DFT results

| Compound | System | Functional | Remark | Result |
|---|---|---|---|---|
| bare Al(111) | C atom (bonded to 3 H and C) of intact adsorbed EtOH, coverage 0.91 per nm² | r2SCAN ΔSCF on r2SCAN+rVV10 geometries | not checked against measurements; the hole is probably overscreened in this small cell | core-level C 1s binding-energy shift (relative to C bonded to 3 H and C in gaseous EtOH, after adding the adsorbate-free surface's work function) -0.57 eV; final-state (screening) part of the C 1s shift (relative to C bonded to 3 H and C in gaseous EtOH, after adding the adsorbate-free surface's work function) -1.96 eV |
| gas-phase electron-impact dissociative ionization e + IrO2(OH) → IrO(OH)⁺ + O + 2e | - | r2SCAN-D4//ωB97X-D3(BJ) | not checked against measurements | thermodynamic threshold energy at 0 K 14.66 eV |
| Co (0001), bare | reaction TiCl4 → TiCl3* + Cl*, A = 0.84 nm² per cell | RPBE//r2SCAN+rVV10 | r2SCAN+rVV10 missed its lab check on barriers | ETS − EIS, with the adsorbed state as initial state (IS) 0.24 eV; ETS − E(separated reactants) -0.14 eV |
| bare Mo(110) | reaction Hf(OiPr)4 → Hf(OiPr)3* + OiPr* (Hf(OiPr)4 = tetraisopropoxohafnium), 1.54 nm² cell | r2SCAN+rVV10 | - | Hf–O separation at the saddle point for the bond that breaks 2.82 Å; lower bound on the imaginary frequency along the reaction coordinate at the transition state 158 cm⁻¹ |
| bare (111)-oriented gold surface | ordered monolayer of the phosphonic acid C18H39O3P (R-PO(OH)2 → RPO3H* + ½ H2, R = octadecyl), coverage 4.58 molecules nm⁻², 1 per surface cell | r2SCAN+rVV10 on rev-vdW-DF2 geometries | this kind of calculation missed its lab check; such changes were mostly too negative; without the herringbone reconstruction | work function change upon coating -0.99 eV |
| bare (110)-oriented tungsten surface | C atom (in C3H7Si; bonded to 2 H, C and Si) of reacted Si(nPr)Cl3 (split into C3H7Si (on W) and 3 × Cl (on W)), adsorbed at an areal density of 0.88/nm² | PBEsol ΔSCF on r2SCAN+rVV10 geometries | its lab check passed, but had no case like this; other products may be lower | C 1s BE (vs. EF, one-point calibration to experiment) 284.09 eV |
| amorphous Ga-Zn oxide (Ga:Zn = 1:2) | O atom (neighbours Ga at 1.84 Å (which has 4 O), Ga at 1.84 Å (4 O), Zn at 1.96 Å (4 O)), defect-free, quenched sample 1 | r2SCAN ΔSCF | not checked against measurements; a learned potential made the glass | ΔEB(O 1s) with respect to the pristine-film O average 0.21 eV |
| Si-terminated bare CoSi2(111) surface (outermost trilayer Si-Co-Si) | Co atom (bonded to 3 C and N, and to Si of the surface) of intact adsorbed Co(CO)3(NO), adsorbed at an areal density of 0.91/nm² | PBEsol ΔSCF on r2SCAN+rVV10 geometries | its lab check passed, but had no case like this; at best metastable, as a reacted form is lower; less sure for a transition metal in a compound | Co 2p3/2 chemical shift referenced to the substrate's own Co 2p3/2 line 1.25 eV |
| non-crystalline SiO2 carrying 4.1 OH per nm² of surface | surface O atom (bonded to Si, and to Si of the adsorbate; 0.3 Å below the adsorbate-free surface's top heavy atom; one of 2 alike) beside the adsorbed product of the step O-H* + O-SiCl3* → (O)2SiCl2* + HCl (earlier: SiCl4 binds at O-H and loses Cl as HCl), adsorbed at an areal density of 0.69/nm² | r2SCAN ΔSCF on r2SCAN+rVV10 geometries | its lab check passed, but had no case like this; one small patch, and a learned potential made the glass; the surface is metastable, as it has a lower form; the product may have lower forms | binding energy Eb of the oxygen 1s level with respect to the vacuum level of the surface without adsorbates (calibrated to one measured line) 538.55 eV; O 1s chemical shift referenced to the substrate's own O 1s line 0.34 eV; ΔBE_initial(O 1s) vs. substrate peak 0.25 eV; final-state (screening) contribution to the O 1s binding energy shift from the substrate line 0.09 eV |
| elementary step SiH2OC(CF3)(CHC(CF3)(O))* → SiH2* + hfac* over Rh(211) | hfac: hexafluoroacetylacetonate | rev-vdW-DF2 | this method missed its lab check; further bonds break past the saddle | barrier height from the adsorbed reactant to the transition state 0.11 eV |
| amorphous oxide with a metal composition of In:Ga:Zn = 3:1:2 | In atom (with a share of the trapped electrons; neighbours O at 2.08, 2.12, 2.19, 2.20 and 2.34 Å; nearest metal Ga at 3.07 Å; 2.19 Å from the defect) at an O vacancy holding one H (charge -1; as H on metal; the missing O was bonded to 3 In; nearest metals In at 1.5 Å, In at 2.2 Å, Ga at 2.5 Å, In at 2.7 Å and In at 3.5 Å) | DFT-r2SCAN | such values missed their lab check, which had only other elements; a learned potential made the glass; it may ionize in a larger cell; metals trap two of the electrons, and in HSE06 such forms are almost never as stable as charge +1; includes a lasting rearrangement of the glass | ¹¹⁵In nuclear quadrupole coupling constant (C_Q) -282 MHz; electric field gradient asymmetry parameter 0.42 |
| the reaction TiI3* → TiI2* + I* on Si-terminated C49-TiSi2(021) (axes a < c < b) | - | harmonic transition-state theory on rev-vdW-DF2 | this method missed its lab check on barriers | log10 of the rate constant of the forward reaction in s⁻¹ at 200 °C 9.9; log10 of the rate constant of the forward reaction in s⁻¹ at 300 °C 10.4; log10 of the rate constant of the forward reaction in s⁻¹ at 400 °C 10.7; log10 of the reverse reaction rate per site in s⁻¹ at unit coverages and 300 °C 7.1 |
| non-crystalline InGaZnO4 carrying 6.9 OH per nm² of surface | surface O atom (bonded to Ga, and to Hf of the adsorbate; 0.4 Å below the adsorbate-free surface's top heavy atom) beside the adsorbed product of the step O-H* + HfCl4 → O-HfCl3* + HCl, adsorbed at an areal density of 0.86/nm² | r2SCAN on r2SCAN+rVV10 geometries | one small patch, and a learned potential made the glass; the surface is metastable, as it has a lower form; the product may have lower forms | net Bader charge of the oxygen atom in the ground state -1.19 e; Bader charge of O with the core hole (hole charge included) -0.71 e |
| β-silicon nitride | O-O pair (O_i–O_i), ground-state structure at each charge state q | DD-r2SCAN | not checked against measurements | defect relaxation volume in charge state -1 at EF = E_VBM 11.6 Å³; V_rel (q = -1, EF = CBM) 9.3 Å³ |
| adsorbed CCC on Ir(111) | - | r2SCAN+rVV10//rev-vdW-DF2 | the same calculation in rev-vdW-DF2 missed its lab check | formation energy ΔEf with respect to gaseous CH4 and H2 5.87 eV |
| gaseous AlF3(NHMe2) | name: (dimethylamine)trifluoroaluminium | ωB97M-V//ωB97X-D3(BJ) | the ion is at best metastable | Al 3s character of the excess-electron orbital in the fragmented anion 44 %; Al 3p character of the excess-electron orbital in the fragmented anion 33 %; F 2p character of the excess-electron orbital in the fragmented anion 12 %; contribution from outside the free atoms' occupied shells to the added electron's orbital in the fragmented anion 8 %; √⟨r²⟩ for the orbital holding the added electron in the fragmented anion 1.9 Å |
| reactant-side complex (gas-phase silylation, YCl3 + Si2H6 → Y(SiH3)Cl2 + SiH3Cl) | S = 0 | ωB97X-D3(BJ) | - | silicon–chlorine distance for the bond that the reaction forms 3.35 Å; bond order (Mayer) of the Si–Cl bond formed on going from reactants to products 0.04 |
| amorphous In-Ga-Zn oxide (In:Ga:Zn = 1:1:2) | O atom (bonded to 1 In, 1 Ga and 1 Zn; 3.10 Å from the defect) at an O vacancy (charge 0; the missing O was bonded to 1 Ga and 2 Zn; nearest metals Ga at 1.5 Å, Zn at 1.6 Å, Zn at 1.7 Å, Zn at 3.2 Å and Ga at 3.3 Å) | LAK on r2SCAN geometries | such values missed their lab check; a learned potential made the glass | electric quadrupole coupling constant C_Q of the O-17 nucleus 4.48 MHz |
| Si(100)-(2×1), with one Cl on each dimer atom | one impact of a neutral 25 eV Ar atom, incident along the normal, on a line that passes 0.51 Å from Cl 1.9 Å above the top and 0.27 Å from Si at the top, slab at 0 K, at the moment of the greatest force on the projectile | DFT-r2SCAN | not checked against measurements; one trajectory, not a mean | potential energy with respect to the substrate at rest and the projectile at infinite separation 12.23 eV |
| gas-phase dissociative electron attachment e⁻ + GaMe2(dmp) → GaMe(dmp) + CH3⁻ | dmp: 3-dimethylaminopropyl | PBE0-D3(BJ)//ωB97X-D3(BJ) | not checked against measurements | thermodynamic threshold energy at 0 K 3.28 eV |
| vapor-phase ligand metathesis of Ni(CH2CHCH2)2 with AlH3 giving NiH(CH2CHCH2) and AlH2(CH2CHCH2) | - | transition-state theory with Eckart tunneling on PBE0-D3(BJ)//ωB97X-D3(BJ) | not checked against measurements; in ωB97M-V at 300 °C it's limited by the products' separation, so only an upper bound; overstated, as the saddle lies below the reactants; the pair may be trapped as a complex | decadic logarithm of the reaction rate constant in cm³ per molecule per second at 100 °C in the high-pressure limit -22.6; decadic logarithm of the reaction rate constant in cm³ per molecule per second at 200 °C in the high-pressure limit -19.2; decadic logarithm of the reaction rate constant in cm³ per molecule per second at 300 °C in the high-pressure limit -17.0; decadic logarithm of the reaction rate constant in cm³ per molecule per second at 400 °C in the high-pressure limit -15.4 |
| a-InGaO (In:Ga = 1:5) | O atom (bonded to 3 Ga; 3.11 Å from the defect) at an O vacancy (charge 0; the missing O was bonded to 3 Ga; nearest metals Ga at 1.5 Å, Ga at 1.6 Å, Ga at 2.2 Å, Ga at 3.5 Å and Ga at 3.9 Å) | LAK on r2SCAN geometries | such values missed their lab check; a learned potential made the glass | electric quadrupole coupling constant C_Q of the O-17 nucleus -4.51 MHz |
| a Si dangling bond (backed by two N and one O) with added F near the interface of Si2N2O on Si(001) | 3.4 Å into the amorphous Si2N2O from interface 2 | DFT-HSE06 | one site in one model; the site was built around H, so may be tight; a lower structure may be missing; not checked against measurements | passivation reaction energy referenced to molecular F2 (EF at Si mid-gap, negative = exothermic) -3.84 eV; energy of the passivation reaction consuming HF and liberating 1/2 H2, for a Fermi level in the middle of the Si gap (negative values exothermic) -0.94 eV |
| gas-phase reaction TaF5(AsH3) → TaF5 + AsH3 | - | a collision-limit estimate on r2SCAN-D4//PBE0-D3(BJ) | not checked against measurements; at the collision or kT/h limit | upper-limit estimate of log10(k∞ / s⁻¹) at T = 200 °C 13.0 |